Task: estimate the PBEsol result for NaAgO2 (Pmmm, No. 47).
Answer: lowest optical phonon at the zone centre (negative if imaginary) 67.62 cm⁻¹

Q: What does SevenNet-l3i5 (machine-learned potential) give for MoInOF2 (P4/mmm, No. 123)?
A: The lowest optical phonon at the zone centre (negative if imaginary) is -128.6 cm⁻¹.

Task: estimate the PBEsol result for Na3CrBr6 (P-31c, No. 163).
Answer: lowest optical phonon at the zone centre (negative if imaginary) 20.03 cm⁻¹

Task: estimate the MACE-MPA-0 (machine-learned potential) result for LaAuPb (P6_3mc, No. 186) (applied [1-100]–[0001] shear of +2.25%).
Answer: lowest optical phonon at the zone centre (negative if imaginary) 47.89 cm⁻¹

Task: estimate the PBEsol result for MgPd3Cu2 (P-3m1, No. 164).
Answer: lowest optical phonon at the zone centre (negative if imaginary) 96.62 cm⁻¹, reflectance at 589 nm 63.90 %, refractive index at 589 nm 2.260, extinction coefficient at 589 nm 3.797 and extinction coefficient at 193 nm 1.421

Q: What does HSE06+D3(BJ) give for C6H4S4 (P-1) (at 1 GPa)?
A: The lowest optical phonon at the zone centre (negative if imaginary) is 28.36 cm⁻¹.

Task: estimate the PBEsol result for Cd4MnSe4Te (I-4, No. 82).
Answer: lowest optical phonon at the zone centre (negative if imaginary) 42.15 cm⁻¹

Q: What does rVV10 give for C5FeS5 (C2/c, No. 15) (pressure: 2 GPa)?
A: The lowest optical phonon at the zone centre (negative if imaginary) is 27.38 cm⁻¹.

Q: What does r²SCAN give for C13H11Br2N2Sb (Cm, No. 8) (pressure: 4 GPa)?
A: The lowest optical phonon at the zone centre (negative if imaginary) is 65.57 cm⁻¹, the mean electronic relative permittivity is 4.135 and the long-wavelength refractive index (mean over directions) is 2.033.

Q: What does PBEsol give for MgFePd6 (P4/mmm, No. 123)?
A: The lowest optical phonon at the zone centre (negative if imaginary) is 102.6 cm⁻¹.

Q: What does HSE06 give for Y2AuPt3 (P4mm, No. 99)?
A: The lowest optical phonon at the zone centre (negative if imaginary) is 33.88 cm⁻¹.

Task: estimate the PET-OMat-S (machine-learned potential) result for FePd6Sb (P4/mmm, No. 123).
Answer: lowest optical phonon at the zone centre (negative if imaginary) 78.37 cm⁻¹

Task: estimate the MACE-MPA-0 (machine-learned potential) result for LaNiO2 (R-3m, No. 166).
Answer: lowest optical phonon at the zone centre (negative if imaginary) 109.4 cm⁻¹

Task: estimate the PBEsol result for RbCdCO3H (P-6m2).
Answer: lowest optical phonon at the zone centre (negative if imaginary) -229.8 cm⁻¹

Task: estimate the PET-OMat-S (machine-learned potential) result for CaYPd2As2 (P-3m1, No. 164).
Answer: lowest optical phonon at the zone centre (negative if imaginary) 46.56 cm⁻¹

Task: estimate the PET-OMAD-S (machine-learned potential) result for W2P3 (C2/m, No. 12).
Answer: lowest optical phonon at the zone centre (negative if imaginary) 103.0 cm⁻¹